{"compound": "single Au adatom on Pt(111) with both in-plane lattice constants reduced by 1.5%", "method": "transition-state theory on RPBE with r2SCAN+rVV10's prefactor", "remark": "not checked against measurements", "rate constant k_hop(25 °C) per path, easiest direction [s⁻¹]": 4.5e+09, "rate constant k_hop(100 °C) per path, easiest direction [s⁻¹]": 1.4e+10, "rate constant k_hop(250 °C) per path, easiest direction [s⁻¹]": 5.3e+10}